Simulation summary

We ran r²SCAN+rVV10 on AgCuIn<sub>2</sub>Te<sub>4</sub> (space group I-42m, #121) and found that its Ag root mean square displacement (1D RMSD) at 0 K is 0.053 angstrom, its Cu root mean square displacement (1D RMSD) at 0 K is 0.054 angstrom, its In root mean square displacement (1D RMSD) at 0 K is 0.044 angstrom and its Te root mean square displacement (1D RMSD) at 0 K is 0.041 angstrom.

When Cr<sub>2</sub>HfS<sub>4</sub> (space group C2/m, #12) is calculated with DFT-r2SCAN, the Cr root mean square displacement (1D RMSD) at 0 K is 0.044 angstrom, the Hf root mean square displacement (1D RMSD) at 0 K is 0.032 angstrom and the S root mean square displacement (1D RMSD) at 0 K is 0.050 angstrom.

We ran r²SCAN+rVV10 on CuInTe<sub>2</sub> (space group I-42d, #122) and found that its Cu root mean square displacement (1D RMSD) at 0 K is 0.053 angstrom, its In root mean square displacement (1D RMSD) at 0 K is 0.043 angstrom and its Te root mean square displacement (1D RMSD) at 0 K is 0.040 angstrom.

When CrGeVO<sub>6</sub> (space group P4<sub>2</sub>nm, #102) is calculated with r²SCAN+U, the Cr root mean square displacement (1D RMSD) at 0 K is 0.035 angstrom, the Ge root mean square displacement (1D RMSD) at 0 K is 0.034 angstrom, the V root mean square displacement (1D RMSD) at 0 K is 0.038 angstrom and the O root mean square displacement (1D RMSD) at 0 K is 0.051 angstrom.

When Ca<sub>3</sub>As<sub>2</sub>P (space group P-62m, #189) is calculated with r²SCAN+rVV10, the Ca root mean square displacement (1D RMSD) at 0 K is 0.051 angstrom, the As root mean square displacement (1D RMSD) at 0 K is 0.043 angstrom and the P root mean square displacement (1D RMSD) at 0 K is 0.052 angstrom.

When YNiSb (space group F-43m, #216) is calculated with DFT-r2SCAN, the Y root mean square displacement (1D RMSD) at 0 K is 0.037 angstrom, the Ni root mean square displacement (1D RMSD) at 0 K is 0.045 angstrom and the Sb root mean square displacement (1D RMSD) at 0 K is 0.034 angstrom.

When petzite Ag₃AuTe₂ is calculated with DFT-r2SCAN, the Ag root mean square displacement (1D RMSD) at 0 K is 0.055 angstrom, the Au root mean square displacement (1D RMSD) at 0 K is 0.046 angstrom and the Te root mean square displacement (1D RMSD) at 0 K is 0.045 angstrom.

When SrCaMgSbP (space group Cmc2<sub>1</sub>, #36) is calculated with r²SCAN+rVV10, the Sr root mean square displacement (1D RMSD) at 0 K is 0.046 angstrom, the Ca root mean square displacement (1D RMSD) at 0 K is 0.053 angstrom, the Mg root mean square displacement (1D RMSD) at 0 K is 0.058 angstrom, the Sb root mean square displacement (1D RMSD) at 0 K is 0.039 angstrom and the P root mean square displacement (1D RMSD) at 0 K is 0.054 angstrom.

When Hf5Ge4 (space group Pnma) is calculated with DFT-r2SCAN, the Hf root mean square displacement (1D RMSD) at 0 K is 0.030 angstrom and the Ge root mean square displacement (1D RMSD) at 0 K is 0.037 angstrom.

We ran DFT-r2SCAN on Ca<sub>2</sub>ZnO<sub>3</sub> (space group Cmc2<sub>1</sub>, #36) and found that its Ca root mean square displacement (1D RMSD) at 0 K is 0.047 angstrom, its Zn root mean square displacement (1D RMSD) at 0 K is 0.043 angstrom and its O root mean square displacement (1D RMSD) at 0 K is 0.058 angstrom.

When Ba3InRhO6 (space group R-3c) is calculated with DFT-r2SCAN, the Ba root mean square displacement (1D RMSD) at 0 K is 0.035 angstrom, the In root mean square displacement (1D RMSD) at 0 K is 0.033 angstrom, the Rh root mean square displacement (1D RMSD) at 0 K is 0.030 angstrom and the O root mean square displacement (1D RMSD) at 0 K is 0.058 angstrom.

When YCuZnP<sub>2</sub> (space group P3m1, #156) is calculated with DFT-r2SCAN, the Y root mean square displacement (1D RMSD) at 0 K is 0.038 angstrom, the Cu root mean square displacement (1D RMSD) at 0 K is 0.050 angstrom, the Zn root mean square displacement (1D RMSD) at 0 K is 0.046 angstrom and the P root mean square displacement (1D RMSD) at 0 K is 0.047 angstrom.

When CuInO(PO<sub>4</sub>) (space group Pnma, #62) is calculated with DFT-r2SCAN, the Cu root mean square displacement (1D RMSD) at 0 K is 0.041 angstrom, the In root mean square displacement (1D RMSD) at 0 K is 0.033 angstrom, the P root mean square displacement (1D RMSD) at 0 K is 0.039 angstrom and the O root mean square displacement (1D RMSD) at 0 K is 0.059 angstrom.

When Cs4ZrO4 (space group P21/c) is calculated with r²SCAN+rVV10, the Cs root mean square displacement (1D RMSD) at 0 K is 0.048 angstrom, the Zr root mean square displacement (1D RMSD) at 0 K is 0.041 angstrom and the O root mean square displacement (1D RMSD) at 0 K is 0.074 angstrom.

When hexagonal BaBr<sub>2</sub> is calculated with r²SCAN+rVV10, the Ba root mean square displacement (1D RMSD) at 0 K is 0.044 angstrom and the Br root mean square displacement (1D RMSD) at 0 K is 0.052 angstrom.

When MgV<sub>2</sub>O<sub>4</sub> (space group Cm, #8) is calculated with r²SCAN+U, the Mg root mean square displacement (1D RMSD) at 0 K is 0.048 angstrom, the V root mean square displacement (1D RMSD) at 0 K is 0.038 angstrom and the O root mean square displacement (1D RMSD) at 0 K is 0.053 angstrom.

When Pr<sub>2</sub>MgNi<sub>2</sub> (space group P4/mbm, #127) is calculated with DFT-r2SCAN, the Pr root mean square displacement (1D RMSD) at 0 K is 0.039 angstrom, the Mg root mean square displacement (1D RMSD) at 0 K is 0.063 angstrom and the Ni root mean square displacement (1D RMSD) at 0 K is 0.055 angstrom.

We ran r²SCAN+rVV10 on ordered CaTe<sub>0.8</sub>S<sub>0.2</sub> (space group Immm, #71) and found that its Ca root mean square displacement (1D RMSD) at 0 K is 0.055 angstrom, its Te root mean square displacement (1D RMSD) at 0 K is 0.039 angstrom and its S root mean square displacement (1D RMSD) at 0 K is 0.058 angstrom.

When Mg<sub>14</sub>NiCoO<sub>16</sub> (space group Pmmm, #47) is calculated with r²SCAN+U, the Mg root mean square displacement (1D RMSD) at 0 K is 0.047 angstrom, the Ni root mean square displacement (1D RMSD) at 0 K is 0.037 angstrom, the Co root mean square displacement (1D RMSD) at 0 K is 0.037 angstrom and the O root mean square displacement (1D RMSD) at 0 K is 0.051 angstrom.

We ran DFT-r2SCAN on BiCu2O2(PO4) (space group Pnma) and found that its Bi root mean square displacement (1D RMSD) at 0 K is 0.032 angstrom, its Cu root mean square displacement (1D RMSD) at 0 K is 0.042 angstrom, its P root mean square displacement (1D RMSD) at 0 K is 0.040 angstrom and its O root mean square displacement (1D RMSD) at 0 K is 0.058 angstrom.

We ran r²SCAN+U on Ba<sub>3</sub>Cr<sub>2</sub>WO<sub>9</sub> (space group P6<sub>3</sub>/mmc, #194) and found that its Ba root mean square displacement (1D RMSD) at 0 K is 0.035 angstrom, its Cr root mean square displacement (1D RMSD) at 0 K is 0.036 angstrom, its W root mean square displacement (1D RMSD) at 0 K is 0.025 angstrom and its O root mean square displacement (1D RMSD) at 0 K is 0.055 angstrom.

We ran DFT-r2SCAN on CeFeGe3 (space group I4mm) and found that its Ce root mean square displacement (1D RMSD) at 0 K is 0.036 angstrom, its Fe root mean square displacement (1D RMSD) at 0 K is 0.039 angstrom and its Ge root mean square displacement (1D RMSD) at 0 K is 0.043 angstrom.

When CuB2O4 (space group I-42d) is calculated with DFT-r2SCAN, the Cu root mean square displacement (1D RMSD) at 0 K is 0.038 angstrom, the B root mean square displacement (1D RMSD) at 0 K is 0.048 angstrom and the O root mean square displacement (1D RMSD) at 0 K is 0.048 angstrom.

When PbFCl-type PbIF is calculated with r²SCAN+rVV10, the Pb root mean square displacement (1D RMSD) at 0 K is 0.041 angstrom, the I root mean square displacement (1D RMSD) at 0 K is 0.045 angstrom and the F root mean square displacement (1D RMSD) at 0 K is 0.070 angstrom.